compound; symmetry; theory; (ρλ)_max (worst transport axis) [×10⁻¹⁶ Ω m²]
intermetallic La2ScIn; P21/m, No. 11; r²SCAN; 72.4